DFT-PBEsol run on Sc2YInO6 [#8] finished: ΔHf = -3.1 eV per atom
AM05 run on Al4PAs3 [R3m] finished: ΔHf = -0.4 eV per atom
DFT (LDA) run on InAg4Cd2Sn [R-3m] finished: ΔHf = 0.0 eV per atom
DFT-PBEsol run on ordered Hf0.25Zr0.75S2 [#121] finished: ΔHf = -1.4 eV per atom
DFT (LDA) run on ZrNbC2 [#166] (remark: doubtful: it includes the strain energy of another functional's geometry) finished: ΔHf = -0.8 eV per atom
r2SCAN+rVV10 run on Sb2OSeTe [#160] (remark: doubtful: it includes the strain energy of another functional's geometry) finished: ΔHf = -0.4 eV per atom
DFT (LDA) run on B20 NiSi (remark: doubtful: it includes the strain energy of another functional's geometry) finished: ΔHf = -0.5 eV per atom [experiment: NiSi (Pnma): formation enthalpy -89.9 kJ/mol (298 K)]
DFT-r2SCAN run on ordered W0.5Mo0.5O3 [#38] finished: ΔHf = -2.2 eV per atom
PET-OMat-S (machine-learned potential) run on MoReSe2Te2 [#156] (remark: doubtful: it includes the strain energy of another functional's geometry) finished: ΔHf = -0.2 eV per atom
DFT-r2SCAN run on Sc2In2AlN5 [C2/m] finished: ΔHf = -1.1 eV per atom
DFT-PBE run on Pb2ZrTiO6 [#123], initial structure: P4/mmm finished: ΔHf = -2.4 eV per atom
DFT-PBEsol run on CaZnO2 [P-6m2] finished: ΔHf = -2.1 eV per atom
DFT-PBEsol run on LiTl3Ga3Bi [#99] finished: ΔHf = 0.0 eV per atom
PBE+D3 run on In2GaAlN4 [#6] (remark: doubtful: it includes the strain energy of another functional's geometry) finished: ΔHf = -0.6 eV per atom
PET-OMat-S (machine-learned potential) run on PtCo3Sn2Si2 [#6] finished: ΔHf = -0.2 eV per atom
WC run on SnSi5 [Imm2] (remark: doubtful: it includes the strain energy of another functional's geometry) finished: ΔHf = 0.1 eV per atom